r²SCAN+SOC gives Pd3TeSe3 (space group Cm) (remark: doubtful: it includes the strain energy of another functional's geometry) an enthalpy of mixing ΔH_mix from the C2/m end members Pd3Te4 and Pd3Se4 of 10.77 meV per atom.